First-principles data

compound  space group  system  theory  μ(Cd) [Bohr magnetons]  Ω_rel [Å^3]  d_min(Cd-Hf) [Å]
Hf  P63/mmc, No. 194  Cd_Hf  DFT-r2SCAN  0  -2.3  3.13